Zr$_3$Ni$_2$Ga$_6$ in Pmmn | r2SCAN | shortest Ni–Ga distance 2.42 Å | nearest-neighbour Ga–Ga distance 2.57 Å | shortest Zr–Ga distance 2.72 Å
CaY(BO3)2 in R-3 | r2SCAN | shortest B–O distance 1.37 Å | shortest Y–O distance 2.27 Å | shortest Ca–O distance 2.37 Å
Sr3I5Br in P2/m | r²SCAN+rVV10 | shortest Sr–Br distance 3.02 Å | shortest Sr–I distance 3.26 Å
Mg4NiGa in I4/mcm | r2SCAN | shortest Mg–Ni distance 2.68 Å | shortest Ni–Ga distance 2.70 Å
Ba2NpO2N2 in I4/mmm | r2SCAN | shortest Np–N distance 2.12 Å | shortest Np–O distance 2.18 Å | shortest Ba–O distance 2.69 Å
L12 Pd$_3$Pt in Pm$\bar{3}$m | r2SCAN | nearest-neighbour Pd–Pd distance 2.77 Å | shortest Pd–Pt distance 2.77 Å
In$_8$GaSn$_5$ in I$\bar{4}$ | r2SCAN | shortest In–Ga distance 2.96 Å | shortest In–Sn distance 3.04 Å
Li$_5$Ce$_3$S$_8$ in R$\bar{3}$m | r2SCAN | shortest Li–S distance 2.71 Å | shortest Ce–S distance 2.73 Å
LaCu2Zn3 in P6/mmm | r2SCAN | shortest Cu–Zn distance 2.60 Å | shortest La–Cu distance 3.04 Å
Hf$_5$ZnSb$_3$ in P6$_3$/mcm | r2SCAN | shortest Hf–Zn distance 2.71 Å | nearest-neighbour Hf–Hf distance 2.87 Å | shortest Hf–Sb distance 2.93 Å
Ca$_2$MgAl$_3$ in R$\bar{3}$m | r2SCAN | shortest Mg–Al distance 2.88 Å | shortest Ca–Al distance 3.37 Å
Cs2Hg2P2Se6 in C2/m | r²SCAN+rVV10 | shortest P–Se distance 2.16 Å | shortest Hg–Se distance 2.67 Å | shortest Cs–Se distance 3.64 Å
Li3LuP2 in P-3m1 | r2SCAN | shortest Li–P distance 2.44 Å | nearest-neighbour Li–Li distance 2.53 Å | shortest Lu–P distance 2.84 Å
Sr$_2$FePt$_4$Ge$_3$ in P$\bar{4}$m2 | r2SCAN | shortest Pt–Ge distance 2.50 Å | shortest Fe–Pt distance 2.53 Å | shortest Sr–Pt distance 3.33 Å
Li4CuAt5 in R3m | r²SCAN+rVV10 | shortest Cu–At distance 2.71 Å | shortest Li–At distance 2.81 Å
LiBa$_4$W$_2$N$_7$ in P2/c | r2SCAN | shortest W–N distance 1.83 Å | shortest Li–N distance 1.96 Å | shortest Ba–N distance 2.70 Å
Sr$_3$MgGe$_2$O$_8$ in P$\bar{3}$m1 | r2SCAN | shortest Ge–O distance 1.71 Å | shortest Mg–O distance 2.07 Å | shortest Sr–O distance 2.29 Å
ScTiCu$_4$Zn$_2$ in P4/mmm | r2SCAN | shortest Cu–Zn distance 2.56 Å | shortest Ti–Cu distance 2.56 Å | shortest Sc–Cu distance 2.67 Å
Na$_3$PaTi$_2$S$_6$ in C2/m | r2SCAN | shortest Ti–S distance 2.55 Å | shortest Pa–S distance 2.68 Å | shortest Na–S distance 2.79 Å
C$_7$H$_4$Cl$_4$FGaO in P2$_1$/m | r²SCAN+rVV10 | shortest H–C distance 1.08 Å | shortest C–O distance 1.24 Å | shortest C–F distance 1.33 Å | nearest-neighbour C–C distance 1.38 Å | shortest C–Cl distance 1.73 Å | shortest Ga–O distance 1.96 Å
Cs2Hg2GeI4 in I4/mmm | r²SCAN+rVV10 | shortest Hg–Ge distance 2.83 Å | shortest Ge–I distance 2.99 Å | shortest Cs–I distance 3.83 Å
Ag7Al3 in Pm | r2SCAN | shortest Ag–Al distance 2.79 Å | nearest-neighbour Ag–Ag distance 2.80 Å
Cs$_4$RhO$_5$ in I4 | r2SCAN | shortest Rh–O distance 1.83 Å | shortest Cs–O distance 2.88 Å
Bi$_2$MgTe$_4$ in R$\bar{3}$m | r²SCAN+rVV10 | shortest Mg–Te distance 2.98 Å | shortest Bi–Te distance 3.04 Å
C$_{24}$H$_{28}$I$_2$N$_4$Pd in P$\bar{1}$ | r²SCAN+rVV10 | shortest H–C distance 1.08 Å | nearest-neighbour C–C distance 1.35 Å | shortest N–C distance 1.35 Å | shortest Pd–C distance 2.01 Å | shortest Pd–I distance 2.64 Å
LiAgCaI$_4$ in Imma | r²SCAN+rVV10 | shortest Ag–I distance 2.78 Å | shortest Li–I distance 2.97 Å | shortest Ca–I distance 3.10 Å
SrLaB$_{12}$ in Fm$\bar{3}$m | r2SCAN | nearest-neighbour B–B distance 1.68 Å | shortest La–B distance 3.06 Å | shortest Sr–B distance 3.06 Å
Rb$_3$LaU$_2$S$_6$ in C2/m | r²SCAN+rVV10 | shortest U–S distance 2.84 Å | shortest La–S distance 2.91 Å | shortest Rb–S distance 3.31 Å
Ag2SiTe3 in Imm2 | r²SCAN+rVV10 | shortest Si–Te distance 2.48 Å | shortest Ag–Te distance 2.74 Å
CaGeO$_3$ in C2/c | r2SCAN | shortest Ge–O distance 1.71 Å | shortest Ca–O distance 2.28 Å
Ca$_8$RhZn$_2$ in C2/m | r2SCAN | shortest Ca–Rh distance 2.90 Å | shortest Ca–Zn distance 3.06 Å
Sc$_3$MnGa$_2$ in Cmmm | r2SCAN | shortest Sc–Ga distance 2.82 Å | shortest Sc–Mn distance 2.90 Å